SrGeN2(001) slab [P2_1/c], 5.2 Å thick film by HSE06 -> surface energy γ 1.22 J/m²
ordered In0.2Al0.8Sb(100) slab [I-4m2], 4.4 Å thick film by PET-MAD-S 1.6 (machine-learned potential) -> surface energy γ 0.51 J/m²
Rh2Pt [I4/mmm], (100) surface, 8.1 Å film by r²SCAN+SOC (remark: doubtful: it includes the strain energy of another functional's geometry) -> surface energy γ 2.46 J/m²
Ba2NH [P-3m1], (11-20) surface, 9.6 Å film by LDA (remark: doubtful: it includes the strain energy of another functional's geometry) -> surface energy γ 0.78 J/m²
Ca2NbN3(001) slab [C2/c], 5.3 Å thick film by r²SCAN -> surface energy γ 1.33 J/m²
NiBiTe(11-20) slab [P3m1], 4.0 Å thick film by SevenNet-l3i5 (machine-learned potential) -> surface energy γ 0.35 J/m²
vanadium monoxide(001) slab [P4/nmm], 17.9 Å thick film by HSE06 (remark: doubtful: it includes the strain energy of another functional's geometry) -> surface energy γ 0.85 J/m²
CuSn2GaO4(100) slab [C2/m], 5.6 Å thick film by GGA-PBEsol -> surface energy γ 0.36 J/m²